GAM predicts that monoclinic Ni3Pt2Ag [Cm] (remark: doubtful: it includes the strain energy of another functional's geometry) has a ΔH_f of 0.15 eV/atom.
vdW-DF-cx gives tetragonal MoAu8 [I4/mmm] (remark: doubtful: it includes the strain energy of another functional's geometry) a ΔH_f of 0.18 eV/atom.
PET-OMat-S (machine-learned potential) predicts that orthorhombic Ti3Si [Cmcm] has a ΔH_f of -0.48 eV/atom.
r2SCAN-L predicts that monoclinic InAl5P2As4 [Cm] has a ΔH_f of -0.58 eV/atom.
SevenNet-0 (machine-learned potential) predicts that Sc4Ag2CuAl [R-3m] has a ΔH_f of -0.34 eV/atom.
r²SCAN predicts that trigonal Re3Si2Te6 [P-31c] has a ΔH_f of 0.34 eV/atom.
optB88-vdW predicts that cubic RbHgBr3 [Pm-3m] has a ΔH_f of -1.42 eV/atom.
PBEsol predicts that Zr4N3 [R-3m] has a ΔH_f of -1.72 eV/atom.
r²SCAN predicts that cubic Ba2AlBiO6 [Fm-3m] has a ΔH_f of -2.49 eV/atom.
HSE06 predicts that Co5Al3 [P3m1] (remark: doubtful) has a ΔH_f of -0.15 eV/atom.
r²SCAN predicts that Zr5FeZn4 [P4/mmm] has a ΔH_f of -0.27 eV/atom.
MACE-MPA-0 (machine-learned potential) gives monoclinic Au8Zn2In [C2/m] a ΔH_f of -0.14 eV/atom.
SCAN predicts that rhombohedral Ag2TeCl6 [R3] (ordered R3 structure with 33% unlike-atom pairs) (remark: doubtful: it includes the strain energy of another functional's geometry) has a ΔH_f of -0.63 eV/atom.
optB88-vdW gives monoclinic Zr2NbSnS8 [P2/m] (remark: doubtful: it includes the strain energy of another functional's geometry) a ΔH_f of -1.28 eV/atom.
TM predicts that PdAuAl2 [P-3m1] has a ΔH_f of -0.34 eV/atom.
HSE06 predicts that CoSi2 [Pnnm] (remark: doubtful: it includes the strain energy of another functional's geometry) has a ΔH_f of -0.06 eV/atom. When CoSi2 (Fm-3m) is measured, the formation enthalpy is -102.9 kJ/mol.